Computed values

| Formula | Space group | Method | Average Bader volume of Fe [Å³] | Average Bader volume of Nb [Å³] | Average Bader volume of Se [Å³] |
|---|---|---|---|---|---|
| monoclinic FeNbSe<sub>2</sub> | P2<sub>1</sub>/c | r2SCAN+rVV10 | 11.8 | 14.3 | 27.5 |